Crystal & Space group & Method & Remark & E_form [eV/atom] \\
\hline
ordered AlP0.5As0.5 & No. 8 & rSCAN & doubtful: it includes the strain energy of another functional's geometry & -0.7 \\